Crystal & Case & Theory & Remark & E$_{vac}$(modified) − E$_{vac}$(unmodified), each relative to the potential deep in the slab [eV] \\
\hline
diamond(111), with one H on each top C atom, after adsorbing 2.3 O per nm² & periodic surface cell, 0.88 nm² in area & RPBE//r2SCAN+rVV10 & r2SCAN+rVV10 missed its lab check on level shifts & 0.27 \\
HBr-adsorbed Cu$_{2}$O(111) (surface density 2.4 HBr nm⁻², no preadsorbed species) & periodic surface cell, 1.24 nm² in area & r2SCAN+rVV10 & a rebuilt layer, which a real surface needn't reach & 0.38 \\
initially bare rutile SnO2(110), after replacing 1.6 O per nm² by S & periodic surface cell, 1.29 nm² in area & rev-vdW-DF2//r2SCAN+rVV10 & sensitive to the slab's thickness & 0.01 \\
Si(111) (top Si atoms each bonded to one OH) after replacing 7.8 OH/nm² with Cl & periodic surface cell, 1.15 nm² in area & RPBE//r2SCAN+rVV10 & r2SCAN+rVV10 missed its lab check on level shifts & 1.41 \\
β-Si$_{3}$N$_{4}$(0001) (6.0 OH/nm², 6.0 NH/nm²) after uptake of 4.0 HF/nm² & periodic surface cell, 1.50 nm² in area & rev-vdW-DF2//r2SCAN+rVV10 & a rebuilt layer, which a real surface needn't reach; the starting surface has a lower form & -0.78 \\
GaN(10-10) passivated by one OH on each outermost Ga and one H on each outermost N, with 6.1 HF per nm² adsorbed & periodic surface cell, 0.99 nm² in area & RPBE//r2SCAN+rVV10 & a rebuilt layer, which a real surface needn't reach & -0.55 \\
a rearranged form of fluorinated monoclinic HfO2(-111), with F, after adsorbing 3.1 HF per nm² & 1.31 nm² cell & HSE06//r2SCAN+rVV10 & a rebuilt layer, which a real surface needn't reach & -0.98 \\
rearranged configuration of clean monoclinic ZrO$_{2}$(001) after F-for-O substitution (11.2 O nm⁻², 2 F per O) & periodic surface cell, 1.07 nm² in area & rev-vdW-DF2//r2SCAN+rVV10 & a rebuilt layer, which a real surface needn't reach & -0.22 \\
reconstructed SiO$_{2}$ (α-cristobalite) (101) with NH$_{2}$, after adsorbing 1.2 HCl per nm² & periodic surface cell, 1.63 nm² in area & HSE06//r2SCAN+rVV10 & the surface is metastable, as it has a lower form & 1.10 \\
Ge(111) with one H on every top Ge atom after H→Cl exchange of 2.4 per nm² & periodic surface cell, 1.25 nm² in area & RPBE//r2SCAN+rVV10 & r2SCAN+rVV10 missed its lab check on level shifts & 0.82 \\
hydroxylated MgO(111), with 13.1 bridging OH per nm², after replacing 13.1 OH per nm² by Br & 0.92 nm² cell & rev-vdW-DF2//r2SCAN+rVV10 & a rebuilt layer, which a real surface needn't reach & 3.73 \\
rearranged model of OH-containing a-InGaZnO$_{4}$ with HCl adsorbed at an areal density of 6.9 nm⁻² & periodic surface cell, 1.16 nm² in area & HSE06//r2SCAN+rVV10 & a rebuilt layer, which a real surface needn't reach; one patch of a glass that a learned potential made & 1.76 \\
initially bare tetragonal SrTiO3(001), TiO2-ended, after replacing 14.9 O per nm² by S & 1.21 nm² cell & rev-vdW-DF2//r2SCAN+rVV10 & a rebuilt layer, which a real surface needn't reach & 1.10 \\
Si$_{0.5}$Ge$_{0.5}$(100)-p(2×2) buckled dimers + 8.2 Br/nm² (adsorbed on the bare surface) & periodic surface cell, 1.23 nm² in area & HSE06//r2SCAN+rVV10 & a rebuilt layer, which a real surface needn't reach; one random arrangement of the alloy; r2SCAN+rVV10 missed its lab check on level shifts & 0.36 \\
initially bare rutile TiO2(110), after replacing 3.5 O per nm² by S & periodic surface cell, 1.15 nm² in area & r2SCAN+rVV10 & sensitive to the slab's thickness & 0.39 \\
initially bare α-Al2O3(0001), after replacing 10.2 O per nm² by S & periodic surface cell, 1.37 nm² in area & HSE06//r2SCAN+rVV10 & a rebuilt layer, which a real surface needn't reach & 2.31 \\
hydroxylated bixbyite Y$_{2}$O$_{3}$(111), with 3.1 bridging OH per nm², after replacing 3.1 OH per nm² by Br & periodic surface cell, 1.94 nm² in area & rev-vdW-DF2//r2SCAN+rVV10 & - & 1.78 \\
4H-SiC(0001), with one H on each top Si atom, after replacing 3.1 H per nm² by Cl & 0.98 nm² cell & r2SCAN+rVV10 & on the hexagonally stacked one of this polytype's two terraces; this method missed its lab check on level shifts & 0.41 \\